| Formula | Case | Theory | Shortest bond from adsorbate C to surface Rh [Å] | Shortest bond from adsorbate O to surface Rh [Å] | Longest C-C bond length within the adsorbate [Å] | Longest C-O bond length within the adsorbate [Å] |
|---|---|---|---|---|---|---|
| acac adsorbed on Rh(111) | acac: acetylacetonate | rev-vdW-DF2 | 2.10 | 2.04 | 1.51 | 1.39 |